CuCl2 (001) surface, top Cu atom (originally bonded to 4 Cl) carrying 2 CO, surface area of 1.67 nm² per cell; r2SCAN+rVV10 (remark: a lower magnetic state may exist; an electron also moves, which the equation doesn't show; its electronic state is in doubt); Bader charge on Cu 0.79 e; Q_Bader(ligands, total) -0.07 e; outward atomic displacement of Cu 2.87 Å; bond length from the Cu atom to its nearest bonded surface atom 2.30 Å; number of bonds still linking the Cu atom to the surface 2